Computed values

TiSnO [P3m1] / rVV10 / volume 19.2 Å³ per atom
VPd [Pmma, orthorhombic] / HISS / lowest optical phonon at the zone centre (negative if imaginary) -132.4 cm⁻¹
ordered Mg<sub>2</sub>Sn<sub>0.5</sub>Ge<sub>0.5</sub>O<sub>4</sub> [P3m1, trigonal] / r2SCAN / lowest optical phonon at the zone centre (negative if imaginary) 89.87 cm⁻¹ / mean electronic relative permittivity 3.170 / long-wavelength refractive index (mean over directions) 1.780 / birefringence (extraordinary less ordinary index) 0.081
PbCdS<sub>2</sub> [P3m1, trigonal] / rVV10 / formation energy -0.60 eV per atom
molybdenum trisulfide [Imma, orthorhombic] / GFN1-xTB (tight binding) / volume 19.4 Å³ per atom
WAl [P6<sub>3</sub>/mmc, hexagonal] / r2SCAN / density of states within about 0.2 eV of the Fermi level 0.532 states/eV per atom / mean Fermi velocity 6.772 10⁵ m/s / Drude plasma energy (mean over directions) 6.990 eV / Drude plasma energy (in the basal plane) 6.579 eV / Drude plasma energy (along c) 7.749 eV / resistivity times mean free path, ρλ (mean over directions) 7.641 10⁻¹⁶ Ω m²
ordered Cs<sub>0.5</sub>Rb<sub>0.5</sub>NaSe [P4mm, tetragonal] / OFR2 / hole mass (harmonic mean over directions) 1.135 m_e
CuNbAl<sub>2</sub> [P4/mmm, tetragonal] / PET-OMat-S (machine-learned potential) / bulk modulus 134 GPa